{"formula": "CaCoZr2O6", "sg": "R-3", "xc": "r2SCAN", "shear modulus [GPa]": 48, "Young's modulus [GPa]": 131}